Computed values

Task: estimate the vdW-DF-cx result for Al$_{8}$Te$_{3}$Se$_{3}$S$_{2}$ [P3m1, trigonal].
Answer: m$_{e}$* 0.54 m_e

Q: What does PBEsol give for indium phosphate [P3$_{1}$21, trigonal]?
A: The m$_{e}$* is 0.49 m_e.

Q: What does r2SCAN give for BaSrZr$_{2}$O$_{6}$ [P4/mmm, tetragonal] (+3% (001) biaxial strain)?
A: The m$_{e}$* is 0.54 m_e.

Task: estimate the PBE result for ordered MoSe$_{1.5}$Te$_{0.5}$ [P3m1, trigonal].
Answer: m$_{e}$* 0.52 m_e

Task: estimate the BLYP result for cubic perovskite lead metastannate (at 6 GPa).
Answer: m$_{e}$* 0.23 m_e

Task: estimate the PBE+D3(BJ) result for VOF3 [Pnc2] (-1.5% biaxial strain in the (100) plane) (remark: doubtful).
Answer: m$_{e}$* 5.14 m_e

Q: What does PBEsol give for NaLaAu$_{4}$O$_{8}$ [I-4, tetragonal]?
A: The m$_{e}$* is 1.66 m_e.

Q: What does LAK give for Ba$_{2}$TiSnO$_{6}$ [P4/mmm, tetragonal] (remark: doubtful)?
A: The m$_{e}$* is 0.74 m_e.

Task: estimate the LDA result for ordered Sn$_{0.25}$Ge$_{0.75}$S [Pm, monoclinic].
Answer: m$_{e}$* 0.24 m_e

Task: estimate the r2SCAN result for Sr$_{2}$BiTaO$_{6}$ [Pmm2, orthorhombic] (at 8 GPa) (remark: doubtful).
Answer: m$_{e}$* 1.37 m_e

Task: estimate the LAK result for ordered Sn$_{0.2}$Si$_{0.8}$C [R3m, rhombohedral] (+1.5% (0001) biaxial strain).
Answer: m$_{e}$* 0.38 m_e

Task: estimate the PBE result for Ge$_{2}$Sn$_{3}$SiN$_{8}$ [Pm, monoclinic] (+1.5% (100) biaxial strain).
Answer: m$_{e}$* 0.17 m_e